r²SCAN molecular dynamics run on α-Al2O3(0001) slab with O exchanged for 2 F at a density of 0.7 per nm², starting from the clean surface, recoil ejection of AlF from the surface, outward-normal kick to the whole AlF group, 2 Al-O and 1 Al-F bonds to the surface, Al 1.63 Å below the highest atom, 1.37 nm² cell, 0 K (remark: not checked against measurements) finished: estimated outward translational kinetic energy of emitted AlF far from the surface, given a recoil of 15.34 eV = 0.83 eV